[harmonic transition-state theory on rev-vdW-DF2] the reaction Ru(acac)3* → Ru(CH3C(O)CHC(CH2)O)(acac)2* + H* on Ru(0001) precovered with 15.7 Zn per nm², 1.59 nm² cell, acac: acetylacetonate (remark: this method missed its lab check on clean surfaces' barriers; may be too fast, as any rise to the separated fragments isn't counted): log10 k_fwd (s⁻¹) at 200 °C = -1.2, log10 k_fwd (s⁻¹) at 300 °C = 1.1, log10 k_fwd (s⁻¹) at 400 °C = 2.8, log10 of the reactive sticking coefficient at 300 °C = -13.9
[harmonic transition-state theory on optB88-vdW//rev-vdW-DF2] reaction Ir(hfac)(CO)2* → Ir(CF3C(O)CC(CF3)O)(CO)2* + H* on Ir(111) precovered with 1.2 hfac per nm², 1.61 nm² cell, hfac: hexafluoroacetylacetonate (remark: the same calculation in rev-vdW-DF2 missed its lab check on clean surfaces' barriers; may be too fast, as any rise to the separated fragments isn't counted): log10 k_fwd (s⁻¹) at 200 °C = 3.2, log10 k_fwd (s⁻¹) at 300 °C = 4.9, log10 k_fwd (s⁻¹) at 400 °C = 6.0, log10 of the reactive uptake coefficient at 300 °C, excluding site blocking by the layer = 0.0
[harmonic transition-state theory on optB88-vdW//rev-vdW-DF2] surface reaction MoO2Cl2* → MoOCl2* + O* on silicon-terminated tetragonal MoSi2(112) precovered with 4.0 N(CH3)2/nm², lateral cell area: 1.24 nm² (remark: the same calculation in rev-vdW-DF2 missed its lab check on clean surfaces' barriers; the surface itself rearranges; it may split as it lands; may be too fast, as any rise to the separated fragments isn't counted): log10 k_fwd (s⁻¹) at 200 °C = 10.1, log10 k_fwd (s⁻¹) at 300 °C = 10.6, log10 k_fwd (s⁻¹) at 400 °C = 11.0
[harmonic transition-state theory on rev-vdW-DF2] elementary step CH3CH2OH* → CH3CHOH* + H* on Cl-covered Mo(110) with 8.9 preadsorbed Cl atoms per nm², lateral cell area: 1.12 nm² (remark: this method missed its lab check on clean surfaces' barriers; the layer rearranges into a higher form than its reference, and a lower one may exist; only an estimate, as no saddle converged): log10 k_fwd (s⁻¹) at 200 °C = -2.1, log10 k_fwd (s⁻¹) at 300 °C = 0.1, log10 k_fwd (s⁻¹) at 400 °C = 1.6, log10 of the reactive uptake coefficient at 300 °C, excluding site blocking by the layer = -13.4
[harmonic transition-state theory on optB88-vdW//rev-vdW-DF2] reaction Rh(acac)(CO)2* + O* → Rh(CH3C(O)CHC(CH2)O)(CO)2* + OH* on Rh(211) precovered with 7.9 O per nm², 1.78 nm² cell, acac: acetylacetonate (remark: the same calculation in rev-vdW-DF2 missed its lab check on clean surfaces' barriers; the surface itself rearranges; the layer rearranges into a higher form than its reference, and a lower one may exist; the barrier may be too high, as the path starts above the reactants' lowest state; may be too fast, as any rise to the separated fragments isn't counted): log10 of the forward rate coefficient in s⁻¹ per surface site at 200 °C, for unit coverages of the reactants = -5.2, log10 of the forward rate coefficient in s⁻¹ per surface site at 300 °C, for unit coverages of the reactants = -2.3, log10 of the forward rate coefficient in s⁻¹ per surface site at 400 °C, for unit coverages of the reactants = -0.1
[harmonic transition-state theory on r2SCAN+rVV10//rev-vdW-DF2] breakdown of Hf(CH3O)(CH3) already adsorbed on Hf/N-terminated HfN(100) into Hf(CH3)* and CH3O* (remark: the same calculation in rev-vdW-DF2 missed its lab check on barriers): log10 k_fwd (s⁻¹) at 200 °C = -5.1, log10 k_fwd (s⁻¹) at 300 °C = -2.1, log10 k_fwd (s⁻¹) at 400 °C = 0.0, lg(k_rev/s⁻¹) at 300 °C, site-normalised, unit coverages = 6.1
[harmonic transition-state theory on rev-vdW-DF2] reaction AlH(CH3)2* → AlH(CH3)* + CH3* on the Al termination of θ-CuAl2(001) precovered by hfac at 2.2 per nm², 1.83 nm² cell, hfac: hexafluoroacetylacetonate (remark: this method missed its lab check on clean surfaces' barriers; the layer rearranges into a lower form than its reference; counts from the reactant's rearranged layer; the search may have missed a lower arrangement of the layer): log10 k_fwd (s⁻¹) at 200 °C = 9.8, log10 k_fwd (s⁻¹) at 300 °C = 10.3, log10 k_fwd (s⁻¹) at 400 °C = 10.7
[harmonic transition-state theory on optB88-vdW//rev-vdW-DF2] formation of cyclo[C(CH2CH3)CH2CH2CH2CH2]* and H* from cyclo[CH(CH2CH3)CH2CH2CH2CH2]* on the RuAl(110) facet with Al/Ru termination (remark: the same calculation in rev-vdW-DF2 missed its lab check on barriers): log10 k_fwd (s⁻¹) at 200 °C = 2.5, log10 k_fwd (s⁻¹) at 300 °C = 4.3, log10 k_fwd (s⁻¹) at 400 °C = 5.6, lg(k_rev/s⁻¹) at 300 °C, site-normalised, unit coverages = 7.2, log10 of the reactive sticking coefficient at 300 °C = -3.5
[harmonic transition-state theory on r2SCAN+rVV10//rev-vdW-DF2] reaction Al(dmap)(CH3)2* → Al(CH3)2* + dmap* on Al/Ni-terminated NiAl(110) precovered with 2.4 dmap per nm², 1.64 nm² cell, dmap: 1-dimethylamino-2-propoxide (remark: the same calculation in rev-vdW-DF2 missed its lab check on clean surfaces' barriers; the layer has a lower arrangement that the search missed; the layer rearranges into a higher form than its reference, and a lower one may exist; may be too fast, as any rise to the separated fragments isn't counted): log10 k_fwd (s⁻¹) at 200 °C = -5.7, log10 k_fwd (s⁻¹) at 300 °C = -2.8, log10 k_fwd (s⁻¹) at 400 °C = -0.6, log10 of the reactive uptake coefficient at 300 °C, excluding site blocking by the layer = -15.9
[harmonic transition-state theory on rev-vdW-DF2] bond scission in CH3C(CH3)NCCH2* to give CH3CCH3* and CH2CN* on NiSi(010) with a mixed Ni–Si termination (axis convention b < a < c) (remark: this method missed its lab check on barriers): log10 k_fwd (s⁻¹) at 200 °C = 1.5, log10 k_fwd (s⁻¹) at 300 °C = 3.7, log10 k_fwd (s⁻¹) at 400 °C = 5.2, lg(k_rev/s⁻¹) at 300 °C, site-normalised, unit coverages = 1.3